{"formula": "orthorhombic intermetallic ScNbMo2Fe2", "sg": "Imm2", "xc": "SevenNet-l3i5 (machine-learned potential)", "minimum optical phonon frequency ω_min at the Γ point (imaginary modes negative) [cm⁻¹]": 73.00}
{"formula": "CuGaSeTe", "sg": "P-6m2", "xc": "PBE+D3(BJ)", "remark": "without LO-TO splitting", "highest Γ-point phonon frequency [cm⁻¹]": 276}